Simulation summary

## Si(100)-(2×1)-H phase with all dimers doubly occupied as H–Si–Si–H, band of the Si-C stretch of CH bonded to two C and Si (mixed with the motion of the slab's own bonds; one mode per cell) at the reacting site after the step Si-H* + CoCp2 → Si-C5H5* + CoH(C5H5), 1.2 nm² cell
GGA-PBEsol results
remark: not checked against measurements; the product may have lower forms; less sure, as it couples to atoms that were held
surface-normal component of the infrared intensity per cell: 7.8 km/mol

## TaBr$_5$ on Al-terminated Al$_3$Ta(110) with 17.2 preadsorbed Al atoms per nm², 1.4 nm² cell
RPBE//rev-vdW-DF2 results
remark: the same calculation in rev-vdW-DF2 missed its lab check on clean surfaces
energy of adsorption (negative = exothermic): 0.11 eV
E$_{ads}$ − E$_{ads}$(clean surface), positive if weaker: 1.03 eV

## 4H-SiC (P6$_3$mc, no. 186), complex formed by a vanadium dopant on a Si site and a Sc dopant on a Si site, 4H polytype, charge +1, spin 1/2, on the quasi-cubic site of Si and the quasi-cubic site of Si, about C1 symmetry, nucleus: C with 4 Si at 1.88 to 1.90 Å, 2.81 Å from the atom with the most spin, the lower in isotropic coupling's size of 2 such
PBEsol on HSE06 geometries results
carbon-13 contact hyperfine coupling: 6.64 MHz
dipolar part of the ¹³C hyperfine interaction, (A∥ − A$_{iso}$)/2: 6.12 MHz
local spin population from Voronoi analysis: 0.057 electrons

## OH-terminated amorphous HfO$_2$ (6.7 OH nm⁻²), band of the O-H stretch of hydrogen-bonded OH bonded to two Hf (one mode per cell) at the reacting site before the step O-H* + O-HfCl3* → (O)2HfCl2* + HCl (earlier: HfCl4 binds at O-H and loses Cl as HCl), 1.2 nm² cell
r2SCAN+rVV10 results
remark: such values missed their lab check in r2SCAN+rVV10; one small patch, and a learned potential made the glass
harmonic frequency: 2540 cm^-1
harmonic frequency with H replaced by D: 1857 cm^-1

## diamond (C), substitutional Co impurity (Co$_\text{C}$), charge -2, 3 unpaired electrons
r²SCAN results
diagonal element of the isotropic on-site force-constant matrix of Co: 39.5 eV/Å²

## wurtzite AlN (P63mc), Li on Al's site next to interstitial H, charge +1, spin 1, about Cs symmetry, nucleus: N with 3 Al at 1.90 to 1.94 Å and 1 Li at 2.03 Å, with the most spin, mean of 2 alike
HSE results
remark: the ground state is unsure
N$_p$↑ − N$_p$↓ in the atom's PAW sphere: 0.497 electrons

## cleavage of the Y–O bond by aqueous F⁻ in the YCl$_2$(H$_2$O)-OY(OH)$_2$(H$_2$O) cluster model of Y$_2$O$_3$, 3 further explicit waters, etchant at 1 mol/L, a path on which the metal first binds the new group
ωB97M-V/C-PCM//B3LYP-D4 results
remark: this method missed its lab check; includes the metal's uptake of water; the metal may hold too few waters; forms with a further bridge, which can be much lower, were left out
intermediate free energy referenced to the free reactants (bond not yet broken, entering group other than water bonded to the metal, 25 °C): -213.1 kJ/mol
Gibbs energy of the Y–O cleavage/H-transfer transition state TS2 at 25 °C relative to the reactants at infinite separation: -144.0 kJ/mol
product-complex free energy at 25 °C, referenced to the free reactants: -149.0 kJ/mol

## IrAl (Pm$\bar{3}$m, no. 221), Na dopant on an Al site (Na$_\text{Al}$)
PBEsol on r2SCAN geometries results
remark: not checked against measurements; may not be converged with the cell's size
defect formation energy of dissolved Na, chemical potentials fixed by bulk Na and bulk Al: 2.08 eV

## bixbyite In$_2$O$_3$ (Ia$\bar{3}$, no. 206), Se dopant on an O site (Se$_\text{O}$), net spin 0 μB at charge +2 and 1 μB at charge +1
HSE results
remark: one charge is never the lowest (negative U)
generalized coordinate change ΔQ, charge states +2/+1: 4.93 amu^½ Å
maximum ionic displacement between the +2 and +1 charge states: 0.33 angstrom

## amorphous SiO2 with 4.1 OH per nm², band of the bend of OH bonded to Si (the higher in wavenumber of 2 such; one mode per cell) at the reacting site after the step O-H* + O-Hf(OH)3* → (O)2Hf(OH)2* + H2O (earlier: HfCl4 binds at O-H and loses Cl as HCl, then H2O replaces the grafted group's Cl with OH, releasing HCl (three times)), 1.5 nm² cell
r2SCAN+rVV10 results
remark: such values missed their lab check in r2SCAN+rVV10; one small patch, and a learned potential made the glass; the product may have lower forms
harmonic frequency: 1130 cm^-1
harmonic frequency with H replaced by D: 828 cm^-1

## β-Si$_3$N$_4$(0001) passivated by 6.0 NH$_2$ and 6.0 NH per nm², etch step (*N)2(*NH)SiF + HCl(g) → (*N)(*NH)SiClF + *NH (HCl breaking the Si-N back bond (to *N)), 1.50 nm² cell
r2SCAN+rVV10 results
remark: this method missed its lab check on barriers; a higher saddle may lie on the way; the saddle covers only a later part of the step
energy barrier from the adsorbed state: 2.61 eV
relative energy of the transition state, with the separated reactants as zero: 1.50 eV

## ordered Sc$_{0.125}$Al$_{0.875}$N (Cm, no. 8), Sr dopant on a Sc site (Sr$_\text{Sc}$), an ordered alloy
r²SCAN results
net atomic charge of Sr from Bader analysis, defect charge state -1: 1.37 e

## amorphous indium gallium zinc oxide with an atomic ratio of In:Ga:Zn = 1:4:1, Ga atom (bonded to 4 O at 1.82 to 1.87 Å) (the lower in coupling of 2 such), defect-free, quenched sample 8
r²SCAN results
remark: such values missed their lab check; a learned potential made the glass
⁷¹Ga QCC (C_Q): -4.8 MHz
quadrupolar asymmetry parameter η$_Q$: 0.87

## indium gallium oxide (amorphous, 1 In per 2 Ga), O atom (bonded to 3 Ga; 2.63 Å from the defect) at an O vacancy holding one H (charge -1; as H on metal; the missing O was bonded to 2 In and 1 Ga; nearest metals In at 1.9 Å, In at 1.9 Å, Ga at 1.9 Å, In at 3.3 Å and Ga at 3.5 Å)
r²SCAN results
remark: not checked against measurements; a learned potential made the glass; metals trap two of the electrons, and in HSE06 such forms are almost never as stable as charge +1; without the cell's charged background, about 0.2 eV higher per unit of positive charge; with the core hole its sign may differ
initial-state O 1s binding energy relative to the average for oxygen in the defect-free film: 0.26 eV
ΔE$_B$(O 1s, initial state) with respect to the same site in the defect-free cell: 0.01 eV

## gold diffusion along the Σ11 (113)[1$\bar{1}$0] symmetric tilt grain boundary in face-centered cubic copper
GGA-PBEsol results
remark: the same calculation in r2SCAN missed its lab check
energy of substitutional Au relative to the lowest-energy Au configuration there: 0.00 eV
relative energy of the substitutional Au–vacancy pair on Cu sites, referenced to the most stable Au state there: 0.91 eV

## AlH3(N(CH3)3) adsorbed on Al-terminated γ-TiAl(110) precovered with 8.8 CH3 per nm², 1.37 nm² cell
RPBE//rev-vdW-DF2 results
remark: the same calculation in rev-vdW-DF2 missed its lab check on clean surfaces; the surface itself rearranges; the layer rearranges into a lower form than its reference; it may split as it lands; the search may have missed a lower arrangement of the layer; may include a further rebuilding of the surface; the layer is metastable
energy of adsorption (negative = exothermic): -0.06 eV
E$_{ads}$ − E$_{ads}$(clean surface), positive if weaker: 0.97 eV

## InMe3 adsorbed on a free monolayer of MoSe2, coverage 0.66 per nm², intact
rev-vdW-DF2//r2SCAN+rVV10 results
remark: not checked against measurements
adsorption energy, defined as E(adsorbate/surface) − E(surface) − E(free adsorbate): -0.51 eV

## Mo_Si defect 5.0 Å beneath the Ni/Si-terminated (010) surface of NiSi, axes b < a < c
rev-vdW-DF2 results
remark: this method missed its lab check on pure metals
substitutional formation energy E$_{form}$ (Mo supplied by solid molybdenum, Si removed to solid silicon): 2.93 eV

## monoclinic ZrO$_2$ (P2$_1$/c, no. 14), Au dopant on a Zr site (Au$_\text{Zr}$), net spin 0 μB at charge -1 and 1 μB at charge -2
HISS results
remark: such values missed their lab check
ΔE$_{rel}$ at q = -1, initial geometry q = -2: 1.50 eV
dimensionless Huang–Rhys coupling constant S for the defect relaxing in charge state -1 from its charge -2 geometry: 30
energy of the effective phonon mode at charge -1, 1D configuration coordinate for the -1/-2 transition: 45 meV
ΔE$_{rel}$ at q = -2, initial geometry q = -1: 1.51 eV
dimensionless Huang–Rhys coupling constant S for the defect relaxing in charge state -2 from its charge -1 geometry: 35
energy of the effective phonon mode at charge -2, 1D configuration coordinate for the -1/-2 transition: 40 meV

## indium gallium oxide (amorphous, 1 In per 5 Ga), O atom (neighbours Ga at 1.84 Å (which has 4 O), Ga at 1.89 Å (4 O), Ga at 1.95 Å (5 O); 2.71 Å from the defect) at an O vacancy (charge 0; the missing O was bonded to 3 Ga; nearest metals Ga at 1.5 Å, Ga at 1.8 Å, Ga at 2.4 Å, Ga at 2.9 Å and In at 3.6 Å)
r²SCAN results
remark: not checked against measurements; a learned potential made the glass; with the core hole its sign may differ
initial-state O 1s binding energy relative to the average for oxygen in the defect-free film: 1.08 eV
ΔE$_B$(O 1s, initial state) with respect to the same site in the defect-free cell: 0.45 eV

## transformation of Si(CH$_3$)$_3$(NHSiF$_3$) plus HF into Si(CH$_3$)$_3$(NH$_2$) plus SiF$_4$ under aqueous conditions, undissociated molecules at 1 mol/L in pure water, no explicit solvent
LC-ωPBE-D3(BJ)/SMD//B3LYP-D4 results
remark: checked against only a few measurements; the continuum hydrates HF too weakly
Gibbs free energy of reaction at 25 °C: -22.7 kJ/mol

## antiparallel-stacked GeI$_2$ bilayer (interlayer sliding, AbC AcB → AbC BaC), sites lettered from the bottom, anions in capitals
HSE06-D3(BJ) on r2SCAN+rVV10 geometries results
remark: not checked against measurements
change in electrostatic potential difference across the slab (vacuum above minus vacuum below): -10.3 mV
switchable 2D sheet polarization (half the size of the change in dipole per area normal to the plane): 0.045 pC/m

## hydroxylated rutile SnO2(110), with 4.7 terminal OH and 4.7 bridging OH per nm², reaction O-H* + SiH3(NiPr2) → O-SiH3* + HNiPr2 (first ligand exchange), 1.29 nm² cell
rev-vdW-DF2//r2SCAN+rVV10 results
remark: not checked against measurements; other bonds change too; sensitive to the slab's thickness
energy change on going from the separated reactants to the separated products: -0.61 eV

## gas-phase dissociation PMe2(NiPr2) → PMe2 + NiPr2
ωB97M-V//ωB97X-D3(BJ) results
remark: not checked against measurements
D_0: 2.97 eV

## OH-terminated amorphous InGaZnO$_4$ (6.9 OH nm⁻²), band of the bend of OH bonded to two Zn (mixed with the bend of OH bonded to Ga; the higher in wavenumber of 2 such; one mode per cell) at the reacting site before the step O-H* + O-SiH3* → (O)2SiH2* + H2 (earlier: SiH3(NiPr2) binds at O-H and loses NiPr2 as HNiPr2), 1.2 nm² cell
rev-vdW-DF2 results
remark: not checked against measurements; one small patch, and a learned potential made the glass
surface-normal component of the infrared intensity per cell: 1.0 km/mol

## LaF$_3$(0001) slab, ligand transfer F* + AlCl(CH3)2 → CH3* + AlFCl(CH3), which hands CH3 to a top La atom (originally bonded to 9 F; already with 2 CH3 in place of as many F), 1.33 nm² cell
transition-state theory on r2SCAN+rVV10 results
remark: this method missed its lab check on barriers; a higher saddle may lie on the way; the products lie above the transition state
log10 of the rate constant (s⁻¹) from the adsorbed state at 150 °C: -12.3
log10 of the rate constant (s⁻¹) from the adsorbed state at 250 °C: -7.6
log10 of the rate constant (s⁻¹) from the adsorbed state at 350 °C: -4.4

## Ta$_2$C (P$\bar{3}$m1, no. 164), one Cl atom captured by the C monovacancy, Cl next to 6 Ta
r²SCAN results
remark: not checked against measurements; the lowest interstitial has a host atom off its site, which may take a high barrier to reach; in the undisturbed crystal it would dissolve less, bind to vacancies more strongly and perhaps move faster
interstitial Cl–vacancy binding energy without zero-point correction (positive = attractive): 3.63 eV
interstitial Cl–vacancy binding energy including zero-point energy (positive = attractive): 3.62 eV

## substitutional S on the Te site in freestanding GaTe monolayer
HSE results
remark: such sites, shapes and spins missed their lab check
total magnetic moment (spin only) in charge state +1: 1 μB
nearest-neighbor distance of the S atom (to Ga) in the +1 charge state: 2.36 angstrom
Bader charge on S (q = +1): -0.93 e
total magnetic moment (spin only) in charge state 0: 0.0 μB
nearest-neighbor distance of the S atom (to Ga) in the 0 charge state: 2.38 angstrom
Bader charge on S (q = 0): -0.95 e

## ordered PbZr$_{0.5}$Ti$_{0.5}$O$_3$ (R3m, no. 160), Mn dopant on a Ti site (Mn$_\text{Ti}$)
r2SCAN with HSE06 band edges results
remark: a charge may not be stable; a lower state may be missing; a further charge may be stable; this method missed its lab check
highest stable charge q: 3 e

## MoH2Cp2 adsorbed on Mo(321) precovered with 6.6 CO per nm², 1.67 nm² cell
rev-vdW-DF2 results
remark: an adsorbate's ring lies on the surface, and has nearly left its metal
adsorbate net charge from Bader charge analysis: -1.04 e
adsorption-induced work function change: -0.68 eV
highest harmonic vibrational frequency of the adsorbate: 3167 cm^-1

## sublimation 1/2 Zn2(C9H18NO)2(Et)2(s) → ZnC11H23NO(g) (C9H18NO has SMILES CC1(C)CCCC(C)(C)N1[O-]), molecular crystal, space group P-1, 1 formula unit per primitive cell, an ordered model of a disordered crystal
rev-vdW-DF2 results
remark: this method missed its lab check on differences between like compounds; probably too high, as the crystal has no thermal expansion or disorder
entropy of sublimation at 298 K and 1 bar: 215 J/(mol K)

## gas-phase oxidative addition of SiH$_4$ to Ir(CH$_2$CHCH$_2$)(CO)$_3$ to form IrH(CH$_2$CHCH$_2$)(SiH$_3$)(CO)$_3$
ωB97X-D3(BJ) results
net charge on the Ir atom in reactant 1 by Hirshfeld partitioning: 0.07 e
Si–H interatomic distance for the bond undergoing reaction in the second reactant: 1.48 angstrom
Mayer bond order (MBO) of the reactive Si–H bond in the second reactant: 0.96
Hirshfeld charge at the Si center of the second reactant: 0.29 e